crystal; symmetry; case; theory; remark; result
tetragonal Ga2ScMg; P4/mmm, no. 123; -; HSE06; -; "elastic constant C33 153.9 GPa; elastic constant C44 61.34 GPa; Poisson's ratio (Hill average) 0.178; longitudinal speed of sound in a polycrystal 5.631 km/s; transverse speed of sound in a polycrystal 3.525 km/s; elastic Debye temperature 440.2 K"
tetragonal PbLi2GeS4; I-42m, no. 121; [001] axis strained uniaxially by +2.4%; HSE06+BSE; -; refractive index at 589 nm with excitons 3.149
orthorhombic Mg2BaSeS2; Immm, no. 71; [001] axis strained uniaxially by +1.5%; PBEsol; -; "lowest optical phonon at the zone centre (negative if imaginary) 48.26 cm⁻¹; mean electronic relative permittivity 5.541; long-wavelength refractive index (mean over directions) 2.354"
rhombohedral IrBa; R-3m, no. 166; at 8 GPa; r2SCAN+D3(BJ); -; "density of states within about 0.2 eV of the Fermi level 0.625 states/eV per atom; mean Fermi velocity 2.823 10⁵ m/s; largest spin moment on one atom 0.000 μB"
orthorhombic Cd2BeS3; Cmc21, no. 36; -; SG4; doubtful: it includes the strain energy of another functional's geometry; energy of formation -0.69 eV/atom
Sn3PbO6; R3; -; r2SCAN; doubtful: the cell and its end members may not have kept one structure; energy of mixing from Pb2O3 and Sn2O3 in the R-3 structure 141.1 meV/atom
TaNbNi; Cmmm; -; PBEsol; -; "density of states within about 0.4 eV of the Fermi level 0.854 states/eV per atom; shear modulus (Hill average) 68.84 GPa; Young's modulus (Hill average) 186.1 GPa; highest zone-centre vibration of the computed cell 244.5 cm⁻¹; energy of mixing from Ta2Ni and Nb2Ni in the Fmmm structure -1.635 meV/atom; Poisson's ratio (Hill average) 0.351"
tetragonal PdLaSi; I41md, no. 109; [110] axis strained uniaxially by +1.5%; r2SCAN; -; lowest optical phonon at the zone centre (negative if imaginary) 71.96 cm⁻¹